Calculated properties

r2SCAN gives Mg4Te7O in R3 a direction-averaged hole mass mh (harmonic mean) of 0.457 m_e.
PBEsol+D3(BJ) predicts that Ag2MgSiO4 in C2/m (remark: doubtful) has a direction-averaged hole mass mh (harmonic mean) of 1.532 m_e.
mBEEF gives Ba2HfSe4 in I4/mmm a direction-averaged hole mass mh (harmonic mean) of 0.838 m_e.
r2SCAN gives BaCdCO3F2 in P6_3/m (remark: doubtful) a direction-averaged hole mass mh (harmonic mean) of 2.478 m_e.
r2SCAN predicts that Mg4STe3 in Cm has a direction-averaged hole mass mh (harmonic mean) of 0.500 m_e.
r2SCAN gives PbCd2Te3 in Cc a direction-averaged hole mass mh (harmonic mean) of 0.659 m_e, a polycrystalline shear modulus in the Voigt-Reuss-Hill approximation of 4.24 GPa, a VRH-averaged elastic modulus E of 12.03 GPa, a VRH Poisson's ratio of 0.420 and a longitudinal sound velocity vl (polycrystalline) of 2.283 km s⁻¹.
SCAN gives ordered Cs0.5K0.5CaP in P4mm a direction-averaged hole mass mh (harmonic mean) of 0.843 m_e.
PBEsol predicts that LiNbPtZn in F-43m has a direction-averaged hole mass mh (harmonic mean) of 0.213 m_e.
TM predicts that Ag2PbSnCl6 in R3 (remark: doubtful: it relaxed to a cell whose proportions differ from the given one's by over 8%) has a direction-averaged hole mass mh (harmonic mean) of 1.962 m_e.
r2SCAN predicts that CdZn2Se2Te in P3m1 has a direction-averaged hole mass mh (harmonic mean) of 0.222 m_e.
r2SCAN predicts that YAuSTe in R-3m has a direction-averaged hole mass mh (harmonic mean) of 0.653 m_e.
PBEsol gives Al2B4N5Sb in R3 a direction-averaged hole mass mh (harmonic mean) of 1.231 m_e, a polycrystalline shear modulus in the Voigt-Reuss-Hill approximation of 93.91 GPa, a VRH-averaged elastic modulus E of 238.6 GPa, a second-order elastic constant C11 of 420.1 GPa and a second-order elastic constant C12 of 128.9 GPa.
TM predicts that KCuAgBiCl6 in R3 (remark: doubtful: it relaxed to a cell whose proportions differ from the given one's by over 8%) has a direction-averaged hole mass mh (harmonic mean) of 4.456 m_e.
HSE06 gives MgGe4O9 in C2 (remark: doubtful) a direction-averaged hole mass mh (harmonic mean) of 6.968 m_e.
MGGAC gives ordered In0.2Ga0.4Al0.4P in Imm2 a direction-averaged hole mass mh (harmonic mean) of 0.383 m_e.
HSE06 gives BeLi2Br4 in I-42m (remark: doubtful) a direction-averaged hole mass mh (harmonic mean) of 2.420 m_e.